First-principles data

We ran r2SCAN on cesium copper antimonide (Cs<sub>3</sub>Cu<sub>3</sub>Sb<sub>2</sub>) [R-3m] and found that its formation energy per atom is -0.29 eV atom⁻¹. When NdMo<sub>2</sub>Si<sub>2</sub>C [P4/mmm] (nonmagnetic calculation) is calculated with PBE, the formation energy per atom is -0.45 eV atom⁻¹. We ran PBE on intermetallic GdScBi [I4/mmm] and found that its formation energy per atom is -0.64 eV atom⁻¹. When Mn2SiN3 [Cc] is calculated with r2SCAN, the formation energy per atom is -0.82 eV atom⁻¹.